Calculated properties

compound, space group, method, result
Ca2ZrPt4Ge3, P-4m2, DFT-r2SCAN, ρλ product along the least favorable axis 27.9 ×10⁻¹⁶ Ω m²
ScFe12, I4/mmm, DFT-r2SCAN, ρλ product along the least favorable axis 18.3 ×10⁻¹⁶ Ω m²; spin polarization P of the electric current 55 %